Simulation summary

a-SiO<sub>2</sub> slab with a surface OH concentration of 4.1 per nm², reaction O-H* + O-GaCl2* → (O)2GaCl* + HCl (later ligand exchange; following O-H* + GaCl3 → O-GaCl2* + HCl; the grafted Ga is bonded to one O and one OH of the surface), cell area 1.45 nm²
functional: transition-state theory on RPBE//r2SCAN+rVV10
remark: r2SCAN+rVV10 missed its lab check on barriers; one patch of a glass that a learned potential made
base-10 logarithm of the rate constant in s⁻¹ for crossing the activation barrier at 100 °C: -3.5
base-10 logarithm of the rate constant in s⁻¹ for crossing the activation barrier at 200 °C: 0.1
base-10 logarithm of the rate constant in s⁻¹ for crossing the activation barrier at 300 °C: 2.4
base-10 logarithm of the rate constant in s⁻¹ for crossing the activation barrier at 400 °C: 4.1